tungsten(VI) oxide (WO3) (space group No. 129), neutral vacant O site (Va_O) (next to 2 W), 32-atom supercell at -1% equibiaxial strain parallel to (001), O-rich growth conditions by PBEsol → formation energy 3.87 eV
rock-salt tin monophosphide, neutral vacant Sn site (Va_Sn), P-rich case, periodic cell with 32 atoms by PBE (remark: doubtful) → formation energy 1.37 eV
Pb2SeTe (space group P4mm), neutral Se vacancy, 32-atom cell, from the pure elements by PET-OMAD-S (machine-learned potential) → formation energy 2.14 eV
MgGeTi2O6 (space group R3), neutral Ge vacancy, 40-atom cell, from the pure elements by r2SCAN (remark: doubtful: it includes the strain energy of another functional's geometry) → formation energy -1.26 eV
GeSi7 (space group No. 12), neutral vacant Si site (Va_Si) (site 2 of 5), Si-rich case, periodic cell with 32 atoms by PBEsol (remark: doubtful: it includes the strain energy of another functional's geometry) → formation energy 3.59 eV
A15 niobium-germanium (space group No. 223), neutral vacant Nb site (Va_Nb), Nb-rich case, periodic cell with 32 atoms by LDA → formation energy 1.99 eV
TaWTe4 (space group No. 187), neutral native W interstitial (W_i), 24 atoms per supercell, pure elements as reference by r²SCAN+rVV10 (remark: doubtful: it includes the strain energy of another functional's geometry) → formation energy 2.60 eV
K2NaCl3 (space group P-3m1), neutral K interstitial, under -1.2% of biaxial strain in the (0001) plane ({111} on the underlying cubic axes), 24-atom cell, from the pure elements by PBE → formation energy 2.16 eV
W2C (space group Pbcn), neutral N interstitial, 24-atom cell, W-rich by PBE → formation energy 1.44 eV
MgCdZn2O4 (space group No. 156), neutral vacant O site (Va_O) (next to 1 Mg and 3 Zn), 32 atoms per supercell, pure elements as reference by SevenNet-l3i5 (machine-learned potential) → formation energy 4.63 eV
zinc germanium nitride (ZnGeN2) (space group No. 160), neutral native N interstitial (N_i), 28 atoms per supercell, pure elements as reference by PBEsol → formation energy 3.20 eV
alpha-zinc thioaluminate, neutral vacant Al site (Va_Al), 28 atoms per supercell, pure elements as reference by PBEsol → formation energy 6.35 eV
Ga4Al2P3As3 (space group No. 156), neutral antisite Al on the P sublattice (Al_P) (site 3 of 3), 36 atoms per supercell, pure elements as reference by LDA (remark: doubtful) → formation energy 3.12 eV
Al6P2AsSb3 (space group No. 25), neutral antisite Al on the P sublattice (Al_P) (site 2 of 2), 24 atoms per supercell, pure elements as reference by MACE-MPA-0 (machine-learned potential) → formation energy 2.65 eV
GaAl2Sb3 (space group No. 156), neutral vacant Sb site (Va_Sb) (next to 1 Al and 3 Ga), 24 atoms per supercell, pure elements as reference by PBEsol+D3(BJ) (remark: doubtful: it includes the strain energy of another functional's geometry) → formation energy 3.28 eV
Pt3Ag (space group No. 65), neutral vacant Pt site (Va_Pt) (site 1 of 2), 32-atom supercell at +0.5% equibiaxial strain parallel to (110), Pt-rich growth conditions by PBEsol → formation energy 1.20 eV